Simulation summary

Task: estimate the r2SCAN+rVV10//rev-vdW-DF2 result for TaCl4 adsorbed on the (10-12) facet of TaSi2 with Si as the terminating layer (remark: the same calculation in rev-vdW-DF2 missed its lab check on binding energies; some starts fell apart, so it may be short-lived).
Answer: harmonic-oscillator adsorption free energy at 10 Pa, 200 °C -1.05 eV, harmonic-oscillator adsorption free energy at 10 Pa, 300 °C -0.76 eV and harmonic-oscillator adsorption free energy at 10 Pa, 400 °C -0.47 eV

Q: What does r2SCAN+rVV10//rev-vdW-DF2 give for adsorbed C6H6 on Ru(10-11) (remark: the same calculation in rev-vdW-DF2 missed its lab check on binding energies)?
A: The harmonic-oscillator adsorption free energy at 10 Pa, 200 °C is -1.85 eV, the harmonic-oscillator adsorption free energy at 10 Pa, 300 °C is -1.59 eV and the harmonic-oscillator adsorption free energy at 10 Pa, 400 °C is -1.32 eV.